{"compound": "alpha-bismuth selenide", "system": "carbon incorporated on the bismuth sublattice (C_Bi)", "method": "HSE06", "nearest-neighbour distance dNN of C (neighbour: Se), charge +1 [Å]": 1.86, "C off-site displacement, q = +1 [Å]": 1.21}